First-principles data

With PBEsol, we obtain for C-site P (P(C)) in HfZr2CN2 (P3m1) (25% P-doped) a unit-cell parameter a of 3.277 Å, a lattice parameter c of 7.989 Å, an average bond length at the dopant site (6 nearest neighbors) of 2.438 Å and a ΔV/V (per-atom volumes) of 3.478 %.
With r²SCAN, we obtain for Zr substituting for Hf (site 1 of 2) in Hf2VN3 (P-3m1) (25% Zr) a unit-cell parameter a of 3.149 Å and a ΔV/V (per-atom volumes) of 0.634 %.
Calculations on N substituting for O (4-fold site) in SnSiO4 (Cmmm) (under +3% of biaxial strain in the (010) plane ({110} on the underlying tetragonal axes), 6.25% N) with PBE yield a unit-cell parameter a of 6.493 Å, a lattice parameter b of 6.519 Å, a lattice parameter c of 3.067 Å, an average bond length at the dopant site (4 nearest neighbors) of 2.079 Å and a ΔV/V (per-atom volumes) of 0.387 %.
With PBE, we obtain for HfTiSi2O8 (Cmmm) a unit-cell parameter a of 6.329 Å, a lattice parameter b of 6.473 Å and a lattice parameter c of 5.773 Å.
Calculations on Pb substituting for Li (4-fold site) in Li2ZnCdP2 (P-4m2) (12.5% Pb) with PBE yield a unit-cell parameter a of 4.323 Å, a lattice parameter c of 6.138 Å, an average bond length at the dopant site (4 nearest neighbors) of 2.722 Å and a ΔV/V (per-atom volumes) of 9.320 %.
With PBEsol, we obtain for ordered Sn0.25Si0.25Ge0.5 (P3m1) a unit-cell parameter a of 4.115 Å and a lattice parameter c of 6.799 Å.
With r²SCAN, we obtain for S-site Br (Br(S)) in pyrite-type CdS2 (on 1 of 16 sublattice sites) a unit-cell parameter a of 6.391 Å, a mean shortest interatomic distance from the doping site of 2.778 Å and a ΔV/V (per-atom volumes) of 1.996 %.
With PBE+D3(BJ), we obtain for YNbSe4 (P2/m) a unit-cell parameter a of 5.886 Å, a lattice parameter b of 3.697 Å, a lattice parameter c of 6.674 Å, a crystal density of 5.691 g/cm³, a mean nearest-neighbour distance of 2.627 Å and a β (conventional cell) of 91.03 deg.
With PBE+D3(BJ), we obtain for Sb substituting for W in WMo3S8 (P-6m2) (1 in 4) a unit-cell parameter a of 3.186 Å, a lattice parameter c of 24.03 Å, an average bond length at the dopant site (6 nearest neighbors) of 2.522 Å and a ΔV/V (per-atom volumes) of 1.733 %.
Calculations on a (0001) thin film of metallic silver (Ag) (~7 Å thick) with PBE yield a unit-cell parameter a of 2.917 Å, a mean nearest-neighbour distance of 2.917 Å and a separation of the outermost nuclei along the surface normal of 4.787 Å.
With PBE+D3(BJ), we obtain for Se-site P (P(Se)) (site 3 of 3) in NbWSe3Te (P3m1) (on 1 of 12 sublattice sites) a unit-cell parameter a of 3.391 Å, a lattice parameter c of 12.80 Å, an average bond length at the dopant site (3 nearest neighbors) of 2.435 Å and a ΔV/V (per-atom volumes) of -1.474 %.
Calculations on V2AlO4 (I4_1/amd) with PBE yield a unit-cell parameter a of 5.841 Å and a lattice parameter c of 8.320 Å.
Calculations on a two-dimensional crystal of TaMoS4 with PBEsol yield a unit-cell parameter a of 3.234 Å, a lattice parameter b of 5.607 Å, a mean nearest-neighbour distance of 2.413 Å, a separation of the outermost nuclei along the surface normal of 3.111 Å and an avg. distance from Mo to its 6 NNs of 2.409 Å.
With PBEsol, we obtain for Si-site Ge (Ge(Si)) in silicon(IV) oxide (SiO2) (Fddd) (on 1 of 12 sublattice sites) a unit-cell parameter a of 4.756 Å, a lattice parameter b of 9.537 Å, a lattice parameter c of 14.85 Å, an average bond length at the dopant site (4 nearest neighbors) of 1.730 Å and a ΔV/V (per-atom volumes) of 1.405 %.
Calculations on As substituting for Te (next to 3 Ge and 3 Sb) in a sheet of GeYSbTe4 (1 in 16) with PBE yield a unit-cell parameter a of 4.306 Å, a separation of the outermost nuclei along the surface normal of 10.80 Å, an average bond length at the dopant site (6 nearest neighbors) of 2.933 Å and a relative variation of the area per atom of -1.149 %.
Calculations on Se-site I (I(Se)) in a sheet of WSSe (on 1 of 12 sublattice sites) with PBEsol yield a unit-cell parameter a of 3.210 Å, a separation of the outermost nuclei along the surface normal of 3.619 Å, an average bond length at the dopant site (3 nearest neighbors) of 2.790 Å and a relative variation of the area per atom of 0.136 %.